HSE06 on r2SCAN geometries run on amorphous phase of In-Ga-Zn-O with 1:2:1 cation stoichiometry, Ga atom (neighbours O at 1.82, 1.87 and 1.89 Å; H at 1.58 Å; nearest metal Zn at 2.86 Å; 1.58 Å from the defect) at an O vacancy holding one H (charge 0; as H on metal; the missing O was bonded to 2 Ga and 1 Zn; nearest metals Ga at 1.6 Å, Zn at 2.1 Å, Ga at 2.3 Å, Ga at 3.1 Å and Zn at 3.1 Å) (remark: not checked against measurements; a learned potential made the glass; this method's Ga and In couplings were 30 to 70% too small in two measured radicals; the isotropic part lacks core polarization; this form is never the stable one in HSE06) finished: isotropic ⁶⁹Ga hyperfine interaction A_iso = 49.4 MHz, smallest-magnitude principal value of the ⁶⁹Ga hyperfine tensor = 43.7 MHz, ⁶⁹Ga HFC tensor principal value of intermediate magnitude = 44.2 MHz, gallium-69 principal hyperfine parameter A of largest magnitude = 60.4 MHz
LAK on r2SCAN geometries run on non-crystalline Ga2O3, Ga atom (neighbours O at 1.85, 1.95, 1.97 and 2.01 Å; nearest metal Ga at 2.88 Å; 1.67 Å from the defect) with the most spin in its sphere at an O vacancy (charge +1; the missing O was bonded to 3 Ga; nearest metals Ga at 1.7 Å, Ga at 1.9 Å, Ga at 2.5 Å, Ga at 3.0 Å and Ga at 3.5 Å) (remark: not checked against measurements; a learned potential made the glass; the isotropic part lacks core polarization; this form is never the stable one in HSE06) finished: isotropic ⁶⁹Ga hyperfine interaction A_iso = 1373 MHz, smallest-magnitude principal value of the ⁶⁹Ga hyperfine tensor = 1314 MHz, ⁶⁹Ga HFC tensor principal value of intermediate magnitude = 1317 MHz, gallium-69 principal hyperfine parameter A of largest magnitude = 1488 MHz
HSE06 on r2SCAN geometries run on amorphous phase of In-Ga-Zn-O with 5:1:6 cation stoichiometry, Ga atom (neighbours O at 1.84, 1.85, 1.86 and 1.87 Å; nearest metal Zn at 2.96 Å; 4.48 Å from the defect) at an O vacancy holding two H (charge +1; as one H on metal and a hydroxyl; the missing O was bonded to 2 In and 1 Ga; nearest metals Ga at 1.9 Å, In at 2.4 Å, In at 2.5 Å, Zn at 3.2 Å and Zn at 3.7 Å) (remark: not checked against measurements; a learned potential made the glass; this method's Ga and In couplings were 30 to 70% too small in two measured radicals; the isotropic part lacks core polarization; this form is never the stable one in HSE06) finished: isotropic ⁶⁹Ga hyperfine interaction A_iso = 73.4 MHz, smallest-magnitude principal value of the ⁶⁹Ga hyperfine tensor = 69.8 MHz, ⁶⁹Ga HFC tensor principal value of intermediate magnitude = 70.2 MHz, gallium-69 principal hyperfine parameter A of largest magnitude = 80.1 MHz
LAK on r2SCAN geometries run on amorphous Ga-Zn oxide (Ga:Zn = 1:5), Ga atom (neighbours O at 1.84, 1.85 and 1.87 Å; nearest metal Zn at 2.67 Å; 2.77 Å from the defect) with the most spin in its sphere at an O vacancy holding one H (charge 0; as H on metal; the missing O was bonded to 1 Ga and 2 Zn; nearest metals Zn at 1.8 Å, Zn at 2.1 Å, Zn at 2.7 Å, Zn at 2.8 Å and Ga at 2.8 Å) (remark: not checked against measurements; a learned potential made the glass; the structure isn't a minimum in HSE06; the isotropic part lacks core polarization; this form is never the stable one in HSE06) finished: isotropic ⁶⁹Ga hyperfine interaction A_iso = 1056 MHz, smallest-magnitude principal value of the ⁶⁹Ga hyperfine tensor = 999 MHz, ⁶⁹Ga HFC tensor principal value of intermediate magnitude = 1006 MHz, gallium-69 principal hyperfine parameter A of largest magnitude = 1163 MHz